Simulation summary

compound & symmetry & case & functional & E_surf [J m⁻²] \\
\hline
Ru4Ir3 & R-3m & (10-11) surface & r²SCAN & 2.9 \\